Task: estimate the r²SCAN+rVV10 result for Si on the Hf sublattice at the 180° domain boundary on (010) in polar orthorhombic Hf<sub>0.5</sub>Zr<sub>0.5</sub>O<sub>2</sub> (Pca2_1, No. 29) (defect in charge state 0 at (0, 0, 0) of the nonpolar parent phase's cell, one per 53 Å² of wall, cations ordered in alternate (001) layers, tetragonal pattern conserved, polar layers in registry).
Answer: shortest bond length of Si at its most favourable position at the domain wall 1.67 Å, Bader atomic charge of Si in the minimum-energy configuration at the domain wall 3.30 e, d<sub>min</sub>(Si) in the preferred domain 1.67 Å and net atomic charge of Si from Bader analysis, preferred domain 3.30 e

Q: What does r²SCAN+rVV10 give for Si in place of Al paired with C in place of N at the 180° domain wall on (11-20) in wurtzite AlN (the armchair inversion boundary, charge 0, defect at (0.333, 0.667, 0) and (-0.333, 0.333, 0) of the non-polar parent's cell, one defect per 107 Å² of wall)?
A: The shortest bond length of Si at its most favourable position at the domain wall is 1.77 Å, the Bader atomic charge of Si in the minimum-energy configuration at the domain wall is 3.09 e, the shortest bond length of C at its most favourable position at the domain wall is 1.77 Å, the Bader atomic charge of C in the minimum-energy configuration at the domain wall is -3.05 e, the d<sub>min</sub>(Si) in the preferred domain is 1.78 Å and the net atomic charge of Si from Bader analysis, preferred domain is 3.08 e.